{"formula": "BaMnCO3F2", "sg": "P63/m", "case": "Cl substituting for O, 1 in 18", "xc": "r²SCAN", "net spin magnetization integrated over the cell [μB]": 29, "largest local magnetic moment (spin contribution) [μB]": 4.324}
{"formula": "SnGe4S2Se3(11-20) surface", "sg": "R3m", "case": "7.8 Å thick layer", "xc": "MACE-MPA-0 (machine-learned potential)", "E_surf [J m⁻²]": 0.1}
{"formula": "CaZnSe2", "sg": "Cmmm", "xc": "HSE", "volume per atom [Å3/atom]": 30}
{"formula": "In2GaTe2Se", "sg": "I4mm", "xc": "HSE", "calculated band gap Eg [eV]": 0.0}